Computed values

Ta2Co2Al in P4/mbm, (100) surface, 10.2 Å film / r2SCAN / DOS within ~0.2 eV of EF: 0.715 states/eV per atom
PdAuSnSb, (11-20) film, about 8 Å thick, with Si for the outermost Sn / optPBE-vdW / DOS within ~0.2 eV of EF: 0.386 states/eV per atom
Ag2MnSbSe4 in Pmn2_1 / r2SCAN / a-axis lattice constant: 8.591 Å / unit-cell edge length b: 7.385 Å / cell length c: 6.937 Å
HgP2 in Cm, (11-20) surface plane, 10.0 Å thin film / r²SCAN+SOC / work function Φ: 4.7 eV
YRhAl4Ge2 in R-3m, neutral Ge vacancy, 32-atom cell / PBEsol / DOS within ~0.4 eV of EF: 0.312 states/eV per atom
Ag6TeO6 in R-3, (11-20) surface plane, 10.3 Å thin film / PBEsol / E_vac − E_VBM: 5.1 eV
Hf6ZrTi2 in P6/mmm, (11-20) surface, 9.7 Å film / r2SCAN / work function Φ: 4.3 eV
scheelite-type SrCrO4 / MACE-MPA-0 (machine-learned potential) / isotropic shear modulus μ (Hill approximation): 28.28 GPa / Young's modulus (Voigt–Reuss–Hill average): 74.17 GPa / elastic stiffness coefficient c11: 100.6 GPa / elastic stiffness coefficient c12: 48.05 GPa / elastic stiffness coefficient c13: 45.83 GPa / elastic stiffness coefficient c33: 109.4 GPa
In2GaTe2Se in I4mm, (100) surface plane, 4.2 Å thin film / r2SCAN / DOS within ~0.2 eV of EF: 0.453 states/eV per atom
ScBiSe3 in P2_1/m, (010) surface plane, 5.9 Å thin film / WC / EA: 4.2 eV
Ga2Al5As2Sb5 in R3m, point defect Ga_Sb (q = 0) (site 5 of 5), cell size N_atoms = 42 / PBEsol (remark: doubtful: it relaxed to a cell whose proportions differ from the given one's by over 8%) / calculated energy gap between occupied and unoccupied states: 0.000 eV
Mg3Y3IrCuZn in P3, point defect O_i (q = 0), cell size N_atoms = 27 / r2SCAN / largest host-atom relaxation distance: 0.231 Å
Cs2ThI6 in P-3m1, (0001) surface plane, 6.8 Å thin film / HISS / E_vac − E_VBM: 7.0 eV
ScRuGa in P-62m, neutral Ga-on-Sc antisite, 27-atom cell / PBEsol / DOS within ~0.4 eV of EF: 0.530 states/eV per atom
MnCoGa in I4mm, (100) surface plane, 5.9 Å thin film / MACE-MPA-0 (machine-learned potential) / E_surf: 1.9 J/m^2
Cs5H4Br in C2/m, (010) surface plane, 9.1 Å thin film / HSE06 / calculated band gap: 3.1 eV
InAl5As5Sb in Pm, point defect As_Al (q = 0) (site 5 of 5), cell size N_atoms = 24 / PBEsol / calculated energy gap between occupied and unoccupied states: 0.185 eV
Fr2KNiF6 in I4/mmm, point defect Ni_i (q = 0), cell size N_atoms = 30 / r2SCAN (remark: doubtful: the moment doesn't fit the electron count, so bands are partly filled on this k-mesh) / cell spin magnetic moment: 6.755 μ_B / largest local magnetic moment (spin contribution): 1.756 μ_B
WZ GaAs, point defect Li_Ga, site fraction 1/18 / MACE-MPA-0 (machine-learned potential) / energy of substitution: 0.5 eV
ordered Ga0.6Al0.4As in Cm / r2SCAN / calculated largest energy gap near the Fermi level: 1.270 eV / calculated energy gap between occupied and unoccupied states: 1.270 eV [experimental value: Ga0.6Al0.4As (alloy, F-43m): band gap = 1.92 eV (film, 296 K, band-edge photoluminescence peak energy, composition by AES)]
Cd3ZnS2Te2 in Pm, point defect P_S (next to 4 Cd), site fraction 1/8 / PBEsol / calculated largest energy gap near the Fermi level: 0.590 eV / calculated energy gap between occupied and unoccupied states: 0.000 eV
Cr in Pm-3n, point defect Nb_Cr (14-fold site), site fraction 1/32 / r2SCAN / a-axis lattice constant: 4.537 Å / average bond length at the dopant site (14 nearest neighbors): 2.687 Å / per-atom volume change ΔV/V0: 1.900 %
Ti3Cr3CN5 in P3m1, neutral N vacancy (site 4 of 5), 48-atom cell, from the pure elements / PET-OMat-S (machine-learned potential) (remark: not the ground state) / defect formation enthalpy ΔHf: 0.9 eV
Ti3MnRh2 in P4/mmm / r2SCAN / DOS within ~0.4 eV of EF: 0.704 states/eV per atom